Simulation summary

PBE run on MoWNbC3 [No. 156], B_{C} (next to 3 Mo and 3 Nb), 1 in 12 finished: substitution energy = 0.9 eV
r2SCAN run on TlCu2Te2 [No. 139], Mn_{Cu}, 1 in 10 finished: substitution energy = -0.8 eV
PBE run on theta-CuGa2 [P4/mmm], Ni substituting for Cu, 1 in 8 (remark: doubtful: it includes the strain energy of another functional's geometry) finished: substitution energy = -0.7 eV
PET-OMat-S (machine-learned potential) run on NaBaP6 [No. 8], Ta_{Na}, 1 in 4 finished: substitution energy = 1.1 eV
PET-MAD-S 1.6 (machine-learned potential) run on Ir3V [No. 139], Au_{Ir} (site 2 of 2), 1 in 24 finished: substitution energy = 1.1 eV
MACE-MPA-0 (machine-learned potential) run on Al3Cu2PtIr2 [No. 35], Zn_{Pt}, 1 in 4 finished: substitution energy = 0.2 eV
r2SCAN run on lanthanum oxyselenide [No. 164], Eu_{La}, 1 in 12 (remark: doubtful: it includes the strain energy of another functional's geometry) finished: substitution energy = 1.6 eV
LDA run on MgPbSeTe [No. 160], Ga_{Pb}, 1 in 7 (remark: doubtful: it includes the strain energy of another functional's geometry) finished: substitution energy = 0.7 eV
PET-OMat-S (machine-learned potential) run on Bi2Sb2SeTe5, Sn substituting for Sb (next to 1 Se and 5 Te) in a sheet, 1 in 4 finished: substitution energy = -0.1 eV
PBEsol run on TiCrN2 [No. 166], W_{Ti}, 1 in 7 finished: substitution energy = 3.7 eV
LDA run on Ni2CaAs2 [No. 139], Si_{As}, 1 in 10 (remark: doubtful: it includes the strain energy of another functional's geometry) finished: substitution energy = -0.1 eV
PBE run on niobium monoarsenide [No. 109], W_{Nb}, 1 in 18 (remark: doubtful: it includes the strain energy of another functional's geometry) finished: substitution energy = 1.6 eV